Simulation summary

At the rev-vdW-DF2 level, bond cleavage in CH3CH(CH3)OH* to yield CH3C(CH3)OH* and H* on Ir(111) with an acetylacetonate adlayer of 3.1 ligands nm⁻² (1.61 nm² cell, acac: acetylacetonate) (remark: this method missed its lab check on clean surfaces' barriers; the layer has a lower arrangement that the search missed; the layer rearranges into a higher form than its reference, and a lower one may exist; the search may have missed a lower arrangement of the layer; a lower path, on which other bonds change too, may exist; the barrier may be too low, as DFT didn't follow the whole path) shows an energy barrier for the surface reaction from the adsorbed initial state of 1.87 eV and an apparent activation energy relative to the gas-phase reactant of 1.35 eV.
According to RPBE//rev-vdW-DF2, AlH(CH3)2* → AlH(CH3)* + CH3* on θ-CuAl2(001) (Al-terminated) with 2.2 dmap/nm² preadsorbed (1.83 nm² cell, dmap: 1-dimethylamino-2-propoxide) (remark: the layer rearranges into a higher form than its reference, and a lower one may exist; the surface itself rearranges) has an energy barrier for the surface reaction from the adsorbed initial state of 1.43 eV.
According to optB88-vdW//rev-vdW-DF2, SiHSiH_ad → 2 SiH_ad on Rh(100) (remark: the same calculation in rev-vdW-DF2 missed its lab check; an adsorbate has partly split) has an energy barrier for the surface reaction from the adsorbed initial state of 1.05 eV.
At the optB88-vdW//rev-vdW-DF2 level, *Ru(OH) → *RuO + *H on the Al/Ru-terminated RuAl(110) facet (remark: the same calculation in rev-vdW-DF2 missed its lab check) shows an energy barrier for the surface reaction from the adsorbed initial state of 1.09 eV.
At the RPBE//rev-vdW-DF2 level, the reaction Al(N(CH3)2)3* → Al(N(CH3)2)2* + N(CH3)2* on Al/Ni-terminated NiAl(110) precovered with 12.2 Al per nm² (1.64 nm² cell) shows an energy barrier for the surface reaction from the adsorbed initial state of 0.63 eV, an apparent activation energy relative to the gas-phase reactant of -0.02 eV and a TS energy shift, covered minus clean surface, gas-referenced of 0.09 eV.
According to RPBE//rev-vdW-DF2, the reaction ZrF2* → ZrF* + F* on Si-terminated ZrSi2(021) (axes c < a < b) has an energy barrier for the surface reaction from the adsorbed initial state of 0.68 eV.
According to RPBE//rev-vdW-DF2, the reaction W((CH3)3CN)2(N(CH3)2)2* → W((CH3)3CN)(N(CH3)2)2* + (CH3)3CN* on W(110) has an energy barrier for the surface reaction from the adsorbed initial state of 0.28 eV and an apparent activation energy relative to the gas-phase reactant of -0.33 eV.
At the RPBE//rev-vdW-DF2 level, HCOOH* → CHOH* + O* on Ru(0001) at a DMBD precoverage of 1.3 nm⁻² (1.59 nm² cell, dmbd: 2,3-dimethylbutadiene) shows an energy barrier for the surface reaction from the adsorbed initial state of 0.94 eV.
According to rev-vdW-DF2, the reaction ScCp2Cl* → Sc(cyclo[CCHCHCHCH])CpCl* + H* on Al/Sc-terminated Al3Sc(111) precovered with 5.4 C2H5 per nm² (2.03 nm² cell) (remark: this method missed its lab check on clean surfaces' barriers; the barrier may be too high, as the path starts above the reactants' lowest state) has an energy barrier for the surface reaction from the adsorbed initial state of 2.08 eV and an apparent activation energy relative to the gas-phase reactant of 1.38 eV.
At the rev-vdW-DF2 level, dissociation of adsorbed SiBr2Cl into SiBrCl* and Br* on Si-terminated Mo5Si3(110) (remark: this method missed its lab check; the saddle has no imaginary mode on a rigid slab; the saddle is mainly another motion than the bond's breaking) shows an energy barrier for the surface reaction from the adsorbed initial state of 0.20 eV.
At the r2SCAN+rVV10//rev-vdW-DF2 level, the reaction Al(acac)Cl2* → Al(acac)Cl* + Cl* on Al/Cu-terminated η2-CuAl(001) (axes b < c < a) (acac: acetylacetonate) (remark: the same calculation in rev-vdW-DF2 missed its lab check; the saddle has no imaginary mode on a rigid slab) shows an energy barrier for the surface reaction from the adsorbed initial state of 0.08 eV and an apparent activation energy relative to the gas-phase reactant of -2.40 eV.
At the rev-vdW-DF2 level, dissociation of adsorbed cyclo[CH(SiH)CHCHCHCH] into adsorbed cyclo[CH(Si)CHCHCHCH] and adsorbed H on the Si/Ti-terminated C54-TiSi2(131) slab (axis convention a < b < c) (remark: this method missed its lab check) shows an energy barrier for the surface reaction from the adsorbed initial state of 0.32 eV.